HSE06 predicts that monoclinic GeSi2O6 (C2/c) has a theoretical bandgap of 6.63 eV.
r2SCAN predicts that Bi6O5F8 (P21/c) has a formation energy per atom of -2.06 eV atom⁻¹.
derived from HSE06, and from the study of self-trapping (r2SCAN+rVV10, with the carrier's self-interaction removed), with any spin-orbit correction predicts that rhombohedral Ba2CuO2Cl (R-3m) has a theoretical bandgap with any SOC correction, minus the depth of the hole polaron level of 2.81 eV.
r2SCAN+rVV10 predicts that the (110) surface of MgHg (Pm-3m) has a surface formation energy of 0.77 J/m2.
r2SCAN+rVV10 predicts that Bi2MgTiO6 (Pc) has a total magnetic moment per atom of 0.00 μ_B/atom.
r2SCAN predicts that Ti47TaIn16 (Cm) has a crystallographic density Dx of 6.05 g cm⁻³, a cohesive energy of 4.35 eV atom⁻¹ and a density of states at the Fermi energy of 0.748 per eV per atom.
r2SCAN+rVV10 predicts that tetragonal BaCdCl4 (I4_1/a) has a total magnetic moment per atom of 0.00 μ_B/atom.
r2SCAN+rVV10 predicts that hexagonal Ti2InN (P6_3/mmc) has a r2SCAN full-QHA average linear CTE at 300 K of 9.1 ppm/°C and a fraction of the positive contribution to thermal expansion canceled by modes with negative Grüneisen parameters at 300 K (r2SCAN) of 0.00 %.